Computed values

GaO (space group F-43m)
functional: SCAN
formation energy: -1.05 eV/atom

LaYRu2Si2 (space group P4mm)
functional: PET-OMat-S (machine-learned potential)
formation energy: -0.80 eV/atom

CsRbCaH4 (space group I4mm)
functional: PET-OMAD-S+D3(BJ) (machine-learned potential)
formation energy: -0.42 eV/atom

Rb4HI2Cl (space group Cmmm)
functional: DFT (PBEsol)
formation energy: -1.30 eV/atom